Within DFT-HSE06, a (101) film of BaZn2As2 (about 12 Å thick (on the ordered crystal's own axes), with Bi for the outermost As) is found to have a work function of 3.69 eV. Within PET-OMat-S (machine-learned potential), CsRb₂Ga₉ (I4̄m2) is found to have a volume of 26.4 Å³/atom. Within DFT-r2SCAN, VW₂NbO₈ (Pmmm) (remark: doubtful) is found to have a formation energy of -2.34 eV/atom. A (110) slab of Pb₅Se₄Te (C2/m) (8.2 Å film) was studied in DFT-r2SCAN, where its electron affinity equals 3.57 eV.